DFT results

| compound | symmetry | case | functional | remark | result |
|---|---|---|---|---|---|
| Ta2WO6 | P42/mnm | (001) surface, 16.9 Å film | DFT-r2SCAN | - | mean nearest-neighbor separation 1.972 Å; slab thickness between the outermost nuclei 15.28 Å; minimum interatomic distance 1.914 Å |
| monoclinic V₅Mo | C2/m, No. 12 | (100) face, slab thickness = 11.0 Å | DFT-r2SCAN | - | mean nearest-neighbor separation 2.477 Å; slab thickness between the outermost nuclei 9.505 Å; minimum interatomic distance 2.339 Å |
| Ga2S2Te | Cc | (010) surface, 6.9 Å film | DFT-HSE06 | - | mean nearest-neighbor separation 2.294 Å; slab thickness between the outermost nuclei 7.161 Å; minimum interatomic distance 2.092 Å |
| orthorhombic CaNiGa₄ | Pmma, No. 51 | (001) face, slab thickness = 13.6 Å | DFT-r2SCAN | - | mean nearest-neighbor separation 2.541 Å; slab thickness between the outermost nuclei 12.18 Å; minimum interatomic distance 2.280 Å |
| monoclinic Hf₂CoAu | P2₁/m, No. 11 | (001) face, slab thickness = 12.2 Å | DFT-r2SCAN | - | mean nearest-neighbor separation 2.612 Å; slab thickness between the outermost nuclei 10.95 Å; minimum interatomic distance 2.509 Å |
| tetragonal Co₅InAl₄ | P4/mmm, No. 123 | (101) face, slab thickness = 8.4 Å | DFT-r2SCAN | - | mean nearest-neighbor separation 2.445 Å; slab thickness between the outermost nuclei 7.759 Å; minimum interatomic distance 2.361 Å |
| La3Al2Sn2 | Immm | (010) surface, 6.8 Å film | DFT-r2SCAN | - | mean nearest-neighbor separation 2.923 Å; slab thickness between the outermost nuclei 4.584 Å; minimum interatomic distance 2.542 Å |
| rhombohedral Ge₅S₂Se₂Te | R3m, No. 160 | (112̄0) face, slab thickness = 3.9 Å | DFT-HSE06 | - | mean nearest-neighbor separation 2.499 Å; slab thickness between the outermost nuclei 2.133 Å; minimum interatomic distance 2.368 Å |
| fluorite-type PtSn₂ | Fm3̄m, No. 225 | (311) face, slab thickness = 5.8 Å | DFT-r2SCAN | - | mean nearest-neighbor separation 2.696 Å; slab thickness between the outermost nuclei 4.659 Å; minimum interatomic distance 2.597 Å |
| trigonal BaV₂CoO₈ | P3̄, No. 147 | (101̄0) face, slab thickness = 4.5 Å | DFT-r2SCAN | - | mean nearest-neighbor separation 1.805 Å; slab thickness between the outermost nuclei 3.123 Å; minimum interatomic distance 1.631 Å |
| hexagonal Y₂AuCuSi₂ | P6̄m2, No. 187 | (112̄0) face, slab thickness = 6.3 Å | DFT-r2SCAN | - | mean nearest-neighbor separation 2.575 Å; slab thickness between the outermost nuclei 4.724 Å; minimum interatomic distance 2.347 Å |
| hexagonal Y₃Ir₂AgIn₃ | P6̄2m, No. 189 | (101̄0) face, slab thickness = 13.1 Å | DFT-r2SCAN | - | mean nearest-neighbor separation 2.809 Å; slab thickness between the outermost nuclei 11.78 Å; minimum interatomic distance 2.725 Å |
| orthorhombic Mn₃Si | Pmmn, No. 59 | (100) face, slab thickness = 6.1 Å | DFT-PBEsol | doubtful | mean nearest-neighbor separation 2.385 Å; slab thickness between the outermost nuclei 4.420 Å; minimum interatomic distance 2.286 Å |
| Ti₂RuSi₂ | - | (100) thin film, approximately 9 Å thick, indexed in the ordered unit cell, with V on the outermost Ti sites | DFT-PBEsol | - | mean nearest-neighbor separation 2.444 Å; vertical height h between the lowest and highest atoms 8.120 Å; nearest-neighbour separation between a substitutional atom and the host film 2.476 Å |
| TiPt2Zn2 | C2/m | (100) surface, 9.2 Å film | DFT-r2SCAN | - | mean nearest-neighbor separation 2.567 Å; slab thickness between the outermost nuclei 8.304 Å; minimum interatomic distance 2.465 Å |
| tetragonal CuIn₅ | I4/mcm, No. 140 | (100) face, slab thickness = 7.0 Å | DFT-r2SCAN | - | mean nearest-neighbor separation 2.823 Å; slab thickness between the outermost nuclei 5.360 Å; minimum interatomic distance 2.752 Å |